First-principles data

Crystal	Space group	System	Functional	Remark	Result
LiBi<sub>2</sub>NbO<sub>6</sub>	Pm	(010) plane strained biaxially by +2%	PBEsol	-	first-shell Li bond distance (max.) 2.149 Å; lattice strain perpendicular to the (010) planes -1.581 %
NbMoN<sub>2</sub>	P-3m1	-	PBE	doubtful: it includes the strain energy of another functional's geometry	E<sub>form</sub> -0.7 eV atom⁻¹